Simulation summary

| Formula | System | Theory | Remark | Adsorbate-induced vacuum level shift relative to the adsorbate-free surface [eV] |
|---|---|---|---|---|
| (001)-oriented monoclinic HfO2 after surface hydroxylation (7.6 × 10¹⁴ OH/cm² in bridging sites) | adsorbed product of the step O-H* + ZrCp(NMe2)3 → O-Zr(C5H5)(NMe2)2* + HNMe2, coverage 0.95 per nm² | r2SCAN on r2SCAN+rVV10 geometries | the product may have lower forms | -0.72 |
| hydroxyl-covered anatase TiO2(001) with a terminal OH density of 4.7 × 10¹⁴ cm⁻² | intact adsorbed Si(nPr)Cl3, coverage 0.78 per nm² | r2SCAN on r2SCAN+rVV10 geometries | the real surface's full reconstruction is left out | -0.07 |
| β-Si3N4 (0001) with surface densities of 6.0 nm⁻² for OH and 6.0 nm⁻² for NH | intact adsorbed BCl3, coverage 0.67 per nm² | r2SCAN on r2SCAN+rVV10 geometries | the surface is metastable, as it has a lower form; a bond of the surface opens | 0.65 |
| NH2-terminated α-cristobalite SiO2(101) (4.9 NH2/nm²) | reacted atomic O (turned into H2NO (with NH2 from the slab, on Si)), coverage 0.61 per nm² | r2SCAN on r2SCAN+rVV10 geometries | one of several forms of this termination; the surface is metastable, as it has a lower form; other products may be lower | 0.11 |